DFT results

Formula	Symmetry	Case	Theory	Remark	Result
bond-breaking step N<sub>2</sub>H<sub>4</sub>* → NH<sub>2</sub>NH* + hydrogen adatom on iridium (111) with a preadsorbed NH density of 3.9 nm⁻²	-	1.03 nm² cell	harmonic transition-state theory on rev-vdW-DF2	this method missed its lab check on clean surfaces' barriers; the layer has a lower arrangement that the search missed; the search may have missed a lower arrangement of the layer; any barrier to entering the layer is left out	log10 of the reaction probability per collision from the gas (300 °C, if the layer doesn't block it) 0.0
cobalt at the coincidence interface of iridium (111) with silicon-terminated 3C-SiC(111)	-	one solute atom per 0.77 nm², matched at 4:3 surface cells, rotated by 30°, SiC strained by 1.9% and 1.9%	r²SCAN	this method missed its lab check; an idealized interface, with no sites tried inside the SiC; the conductor would break within itself first	Rice-Wang change in the work of separation per solute atom (negative if embrittling) (solute on the Ir fracture surface) -0.08 eV; change in the work of separation per area (solute on the Ir fracture surface) -0.02 J/m²
Cu	Fm-3m	Si_Cu-H_i pair, 108-site supercell, 2.19 Å apart, sharing 4 host neighbours, H beside 5 Cu	r²SCAN	-	shortest H-Cu distance 1.65 Å
Si4O5N2 on Si(001)	-	Si dangling bond (backed by two N and one O) with added F (charge 0; 2.4 Å into the amorphous Si4O5N2 from the interface; nearest its centre are F at 0.8 Å, Si at 0.8 Å and O at 1.9 Å) in a stack	PBEsol on HSE06 geometries	atoms' shifts narrowly missed their lab check; one small model of the interface	initial-state Si 2p binding-energy shift caused by the defect (one atom 0.8 Å from the defect's centre) 0.63 eV; initial-state O 1s binding-energy shift caused by the defect (one atom 1.9 Å from the defect's centre) 0.07 eV; initial-state N 1s binding-energy shift caused by the defect (mean over 2 atoms 2.1 Å from the defect's centre) 0.10 eV; initial-state O 1s binding-energy shift caused by the defect (one atom 2.7 Å from the defect's centre) -0.06 eV; initial-state Si 2p binding-energy shift caused by the defect (one atom 2.9 Å from the defect's centre) 0.02 eV; initial-state Si 2p binding-energy shift caused by the defect (one atom 3.0 Å from the defect's centre) 0.03 eV
distorted cubic TaN(100) without adsorbates	-	F atom (bonded to Ta of the surface; F-surface Ta 1.88 Å) of reacted NF3 (split into N (on Ta) and 3 × F (on Ta)), coverage 0.65 per nm²	r2SCAN ΔSCF on r2SCAN+rVV10 geometries	not checked against measurements; the thin slab distorts; the surface is metastable, as it has a lower form; the slab is probably too thin, so it may be 0.4 eV off; other products may be lower	core-level F 1s binding-energy shift (relative to F bonded to N in gaseous NF3, after adding the adsorbate-free surface's work function) -6.15 eV; initial-state part of the F 1s shift (relative to F bonded to N in gaseous NF3, after adding the adsorbate-free surface's work function) -3.17 eV; final-state (screening) part of the F 1s shift (relative to F bonded to N in gaseous NF3, after adding the adsorbate-free surface's work function) -2.98 eV
beta-Ga<sub>2</sub>O<sub>3</sub>	C2/m	Cu substitutional on Ga, charge +1, spin 3/2, on the Ga site with 6 O at a mean 2.00 Å, about Cs symmetry, nucleus: Ga with 4 O at 1.82 to 1.89 Å, 3.4 Å from the atom with the most spin, mean of 2 alike	HSE	the isotropic part lacks core polarization	isotropic ⁶⁹Ga hyperfine coupling a -15.9 MHz; axial ⁶⁹Ga hyperfine coupling b (A∥ = a + 2b) 0.61 MHz
interstitially incorporated N<sub>2</sub> molecule in underdense amorphous InGaZnO<sub>4</sub> (density 5.53 g cm⁻³)	-	at a site beside a void where it rests at charge 0 as an N2 molecule, with N bonded to no metal, and N bonded to no metal, Fermi level at the conduction band minimum, against N2 gas	DD-PBE0	a learned potential made the glass; not checked against measurements; without dispersion; one site in one model	formation energy (charge 0) 0.78 eV
isolated Nb⁰–Ru⁰ atom pair	-	lowest electronic state found, the interaction energy over the bare nuclei's repulsion	scalar-relativistic r2SCAN	not checked against measurements	screening function (0.7 Å apart) 0.0236; screening function (0.8 Å apart) 0.0160; screening function (0.9 Å apart) 0.0105; screening function (1 Å apart) 0.00683; screening function (1.1 Å apart) 0.00440; screening function (1.2 Å apart) 0.00278
HfO<sub>2</sub> (polar orthorhombic, Pca2_1) with Zr on 50% of cation sites, dopants filling adjacent cation planes in turn, the planes perpendicular to the orthorhombic c axis of the polar phase	-	stress-free, Hf16Zr16O64 cell, uniform polarization reversal with oxygen crossing the cation planes, through Pbcm	GGA-PBEsol	the same calculation in r2SCAN+rVV10 missed its lab check; real films switch at far lower fields	intrinsic coercive field from the path's steepest slope (forward) 16.1 MV/cm; intrinsic coercive field from the path's steepest slope (backward) 16.1 MV/cm
Ni5Ga3Sn2	Cmcm	r2SCAN structure, axes a < c < b	GGA-PBEsol	-	ballistic conductance per area (across the (111) plane) 0.685 ×10¹⁵ S/m²
gaseous Ir(C4H6)	-	name: (butadiene)iridium	ωB97M-V without VV10//ωB97X-D3(BJ)	-	dipole moment 1.77 D
an isolated pair of neutral V atoms	-	lowest electronic state found, relative to the separate atoms	scalar-relativistic Hartree-Fock	not checked against measurements	interaction energy (1.1 Å apart) 39.15 eV; interaction energy (1.2 Å apart) 25.50 eV; interaction energy (1.3 Å apart) 17.37 eV; interaction energy (1.4 Å apart) 12.24 eV; interaction energy (1.5 Å apart) 8.953 eV; interaction energy (1.6 Å apart) 6.795 eV
splitting of chemisorbed Al(C<sub>2</sub>H<sub>5</sub>)Cl<sub>2</sub> into adsorbed Al(C<sub>2</sub>H<sub>5</sub>)Cl and a chlorine adatom on Al-terminated θ-CuAl<sub>2</sub>(001)	-	-	harmonic transition-state theory on RPBE//rev-vdW-DF2	-	log10 of the forward rate constant in s⁻¹ (200 °C) 10.8; log10 of the forward rate constant in s⁻¹ (300 °C) 11.2; log10 of the forward rate constant in s⁻¹ (400 °C) 11.5; log10 of the backward rate constant in s⁻¹ (300 °C, per site at unit coverages) 10.6; log10 of the reaction probability per collision from the gas (300 °C) -0.1
single In atom on freestanding monolayer 1H-WSe<sub>2</sub> with one W and three adjacent Se atoms removed from the upper face	-	-	r2SCAN+rVV10	not checked against measurements; leaving the opening costs more	barrier to pass through the sheet from where it lands (from above) 0.50 eV; barrier to pass through the sheet from where it lands (from below) 0.42 eV; barrier to pass through the sheet from its deepest site 0.56 eV
the reaction Ru(tmm)(CO)2* → Ru(CO)2* + tmm* on Al-terminated RuAl(100)	-	tmm: trimethylenemethane	harmonic transition-state theory on rev-vdW-DF2	this method missed its lab check on barriers; a bond is so stretched that an adsorbate may be little more than its pieces	log10 of the forward rate constant in s⁻¹ (200 °C) 9.8; log10 of the forward rate constant in s⁻¹ (300 °C) 10.4; log10 of the forward rate constant in s⁻¹ (400 °C) 10.9
Mo_W–H_ad complex in free-standing monolayer 2H-WS<sub>2</sub>	-	-	rev-vdW-DF2	-	most stable charge with Fermi level in mid gap 0.00 e
N dangling bond (backed by three Ga) near the interface of Si<sub>3</sub>N<sub>4</sub> on the polar faces of GaN	-	0.9 Å into the GaN from interface 2, the N face, (000-1), of GaN against Si3N4, total charge 0, reaction: N• + H2 → N-H + H	LC-ωPBE	one path at one site in one model; the released atom ends up bonded, not free; an end point may not be fully relaxed; not checked against measurements	energy of the initial state relative to the neutral dangling bond alone and H2 in the gas 0.13 eV; reaction energy from separated reactants to separated products -0.46 eV
gaseous AsN	-	name: arsenic mononitride	binary-encounter-Bethe (BEB) theory on Hartree-Fock orbitals with an ωB97M-V threshold	not checked against measurements	electron-impact ionization rate coefficient (Maxwellian electrons, kT = 2 eV) 1.3e-16 m³/s; electron-impact ionization rate coefficient (Maxwellian electrons, kT = 3 eV) 1.2e-15 m³/s; electron-impact ionization rate coefficient (Maxwellian electrons, kT = 5 eV) 8e-15 m³/s; electron-impact ionization rate coefficient (Maxwellian electrons, kT = 10 eV) 4e-14 m³/s
EI fragmentation Zr(CF<sub>3</sub>)Cl<sub>3</sub> + e⁻ → [CF<sub>3</sub>]⁺ + ZrCl<sub>3</sub> + 2e⁻ (gas phase)	-	-	PBE0-D3(BJ)//ωB97X-D3(BJ)	not checked against measurements	thermochemical threshold energy at 0 K 11.74 eV
freestanding Hf<sub>0.5</sub>Zr<sub>0.5</sub>O<sub>2</sub> membrane with (110) faces and 8 cation layers, derived from the tetragonal P42/nmc polymorph	-	indexed on a 3.6 × 3.6 × 5.2 Å cell, Hf and Zr in alternate planes, bare	one-shot HSE06 on r2SCAN+rVV10 orbitals and geometries	this method missed its lab check; it may have no barrier to the lower form; only metastable; the k-mesh can miss a band edge	ionisation energy (from the bulk band edge, mean of both faces) 8.70 eV
amorphous In-Ga-Zn-O (In:Ga:Zn = 5:1:6)	-	Zn atom (bonded to 4 O at 1.93 to 2.02 Å), defect-free, quenched sample 2	HSE06 on r2SCAN geometries	such values missed their lab check; a learned potential made the glass	quadrupole coupling C_Q of ⁶⁷Zn 18.8 MHz
MoBr<sub>3</sub> adsorbed on O-precovered Mo(110) with 8.0 O atoms per nm²	-	1.12 nm² cell	rev-vdW-DF2	this method missed its lab check on clean surfaces; the layer rearranges into a higher form than its reference, and a lower one may exist	adsorption energy (negative if bound) -4.65 eV
amorphous In-Ga-Zn-O (In:Ga:Zn = 2:1:1)	-	O atom (bonded to 3 Ga at 1.86 to 1.97 Å), defect-free, quenched sample 7	r²SCAN	such values missed their lab check; a learned potential made the glass	quadrupole coupling C_Q of ¹⁷O 5.86 MHz; field-gradient asymmetry η 0.72
alpha-quartz SiO<sub>2</sub>	P3<sub>2</sub>21	Zn interstitial defect	HSE	a lower state may be missing; this method missed its lab check	highest stable charge 2 e; lowest stable charge -2 e